Calculated properties

At the RPBE level, P at the (11-22)[1-100] symmetric tilt grain boundary in hcp Ru (one solute atom per 0.95 nm²) (remark: the same calculation in r2SCAN missed its lab check) shows a ΔE_seg for the most stable segregation site, bulk Ru substitutional reference (negative = attractive) of -0.61 eV.